First-principles data

Calculations on Sn-site Fe in ilmenite zinc tin trioxide (1 in 8) with r²SCAN+rVV10 yield a total spin magnetic moment of the cell of 4 μB and a maximum site-projected spin moment of 3.408 μB.
Calculations on Cd-site Cu (site 6 of 7) in Cd7S2Te5 (R3m, no. 160) (1 in 21) with r²SCAN+D4 (remark: doubtful: the moment doesn't fit the electron count, so bands are partly filled on this k-mesh) yield a total spin magnetic moment of the cell of 0.518 μB and a maximum site-projected spin moment of 0.114 μB.
Calculations on vanadium-site In in m-lanthanum orthovanadate (25% In) with r²SCAN+D3(BJ)-ATM yield a total spin magnetic moment of the cell of 2 μB and a maximum site-projected spin moment of 0.872 μB.
Calculations on Se-site As in CsGaSe2 (C2/c, no. 15) (1 in 16) with r²SCAN+rVV10 yield a total spin magnetic moment of the cell of 1 μB and a maximum site-projected spin moment of 0.427 μB.
With r²SCAN+rVV10, we obtain for I-site Te in cuprous iodide (P-3m1, no. 164) (1 in 18) a total spin magnetic moment of the cell of 0.996 μB and a maximum site-projected spin moment of 0.161 μB.
Calculations on a neutral missing Ga atom in InGa2AlSb4 (P-4m2, no. 115) (32-atom cell) with r²SCAN50 (remark: doubtful) yield a total spin magnetic moment of the cell of 0.250 μB and a maximum site-projected spin moment of 0.060 μB.
With r²SCAN+D3(BJ)-ATM, we obtain for a neutral missing F atom (site 1 of 3) in cesium trifluorostannate (Pnma, no. 62) (40-atom cell) a total spin magnetic moment of the cell of 1 μB and a maximum site-projected spin moment of 0.048 μB.
With rVV10, we obtain for a neutral missing I atom in Ca2PbI6 (P-31m, no. 162) (27-atom cell) a total spin magnetic moment of the cell of 1 μB and a maximum site-projected spin moment of 0.309 μB.
Calculations on As substituting for Se (site 2 of 2) in NaCrSe2 (R3m) (1 in 14) with optB88-vdW yield a total spin magnetic moment of the cell of 20 μB and a maximum site-projected spin moment of 3.164 μB.
Calculations on Ag substituting for Mg in MgIn2O4 (Imma) (1 in 4) with r2SCAN yield a total spin magnetic moment of the cell of 1 μB and a maximum site-projected spin moment of 0.466 μB.
Calculations on Sb substituting for Pt in Sr3CuPtO6 (C2/c) (1 in 4) with LDA+U (remark: not the ground state) yield a total spin magnetic moment of the cell of 3 μB and a maximum site-projected spin moment of 0.531 μB.
Calculations on a neutral missing Sn atom in CdAl2SnO6 (R3, no. 146) (40-atom cell) with PBEsol+SOC yield a total spin magnetic moment of the cell of 3.998 μB, a maximum site-projected spin moment of 0.481 μB and a maximum magnitude of the site-projected orbital moment of 0.005 μB.
Calculations on a neutral missing As atom in Ga2Al2P3As (Pm, no. 6) (32-atom cell) with r²SCAN+D4 yield a total spin magnetic moment of the cell of 1 μB and a maximum site-projected spin moment of 0.168 μB.
With r2SCAN, we obtain for Zn-site Ga (site 2 of 2) in CdHgZnTe3 (P3m1, no. 156) (1 in 8) (remark: doubtful: the moment doesn't fit the electron count, so bands are partly filled on this k-mesh) a total spin magnetic moment of the cell of 0.556 μB and a maximum site-projected spin moment of 0.131 μB.
Calculations on Sn-site Co in orthorhombic cadmium orthostannate (1 in 4) with r2SCAN yield a total spin magnetic moment of the cell of 1 μB and a maximum site-projected spin moment of 0.901 μB.
Calculations on a neutral Be vacancy in BeZn3S2Se2 (Cmm2) (32-atom cell) with PBEsol (remark: doubtful: the moment doesn't fit the electron count, so bands are partly filled on this k-mesh) yield a total spin magnetic moment of the cell of 0.689 μB and a maximum site-projected spin moment of 0.100 μB.
With LDA, we obtain for Sn-site Ga in thallium trichlorostannate (R3c, no. 161) (1 in 6) (remark: doubtful: the moment doesn't fit the electron count, so bands are partly filled on this k-mesh) a total spin magnetic moment of the cell of 0.556 μB and a maximum site-projected spin moment of 0.230 μB.
Calculations on a neutral missing F atom in FrPbF3 (R3c, no. 161) (30-atom cell) with TASK yield a total spin magnetic moment of the cell of 1.005 μB and a maximum site-projected spin moment of 0.277 μB.
Calculations on a neutral Cu interstitial in lithium tetrahydroborate (Ama2, no. 40) (48-atom cell) with TASK (remark: doubtful) yield a total spin magnetic moment of the cell of 0.998 μB.
Calculations on Ag substituting for Be in wurtzite BeO (P63mc) (1 in 18) with TM yield a total spin magnetic moment of the cell of 1 μB and a maximum site-projected spin moment of 0.350 μB.
With r²SCAN+rVV10, we obtain for a neutral missing Cs atom (9-fold site) in Cs2Sr2AsSb (P4mm, no. 99) (24-atom cell) (remark: doubtful: the moment doesn't fit the electron count, so bands are partly filled on this k-mesh) a total spin magnetic moment of the cell of 0.785 μB and a maximum site-projected spin moment of 0.088 μB.
With r2SCAN, we obtain for V substituting for Mg in orthorhombic MgGeN2 (Pna21) (1 in 8) a total spin magnetic moment of the cell of 3 μB and a maximum site-projected spin moment of 2.200 μB.
Calculations on La-site Sn (6-fold site) in La4Ti3O12 (R-3, no. 148) (1 in 8) with r2SCAN yield a total spin magnetic moment of the cell of 1 μB and a maximum site-projected spin moment of 0.227 μB.
Calculations on Bi-site Sr in Bi2Si3O9 (P63/m, no. 176) (1 in 4) with PBEsol yield a total spin magnetic moment of the cell of 0.968 μB and a maximum site-projected spin moment of 0.138 μB.
With r2SCAN, we obtain for Sn-site In in chalcopyrite cadmium tin diarsenide (1 in 8) (remark: doubtful) a total spin magnetic moment of the cell of 0.244 μB and a maximum site-projected spin moment of 0.023 μB.
Calculations on a neutral Ca-on-I antisite in KCa2O6I (R3) (40-atom cell) with mBEEF yield a total spin magnetic moment of the cell of 5 μB and a maximum site-projected spin moment of 0.914 μB.
Calculations on a neutral U vacancy in Cs2UO4 (Cmmm) (28-atom cell) with r2SCAN yield a total spin magnetic moment of the cell of 6 μB and a maximum site-projected spin moment of 0.800 μB.
With LDA, we obtain for a neutral Mg-on-Ga antisite defect in MgGaAlO4 (Cm, no. 8) (28-atom cell) a total spin magnetic moment of the cell of 0.995 μB and a maximum site-projected spin moment of 0.197 μB.
With r2SCAN, we obtain for Sb substituting for Mg in MgO2 (Pa-3) (1 in 16) a total spin magnetic moment of the cell of 1 μB and a maximum site-projected spin moment of 0.073 μB.
Calculations on a neutral missing Cl atom in Rb2LiCoCl6 (P-3m1, no. 164) (30-atom cell) with PBEsol yield a total spin magnetic moment of the cell of 1 μB and a maximum site-projected spin moment of 0.901 μB.
With HLE17, we obtain for a neutral N interstitial in Sc2In3AlN6 (Cm, no. 8) (24-atom cell) a total spin magnetic moment of the cell of 0.999 μB and a maximum site-projected spin moment of 0.296 μB.
Calculations on a neutral missing S atom (next to 1 Mn and 2 Sn) in Mn2SnS6 (C2/m, no. 12) (27-atom cell) with r²SCAN+rVV10 yield a total spin magnetic moment of the cell of 18 μB and a maximum site-projected spin moment of 3.632 μB.